1. aqueous-phase oxidation of SiH(GeH3)(SiH3)-GeH3 (a model cluster for SiGe) with H2O2 at the Si-Ge bond, 3 further explicit waters, etchant at 1 mol/L, multistep oxidation: PBE0-D3(BJ)/SMD//B3LYP-D4 (remark: this method missed its lab check; the change with temperature is unreliable; ωB97M-V's barriers for Ge and SiGe are far above those from measured etch rates) log10 of the Eyring rate constant per bond (s⁻¹) at 80 °C and 1 M etchant -7.1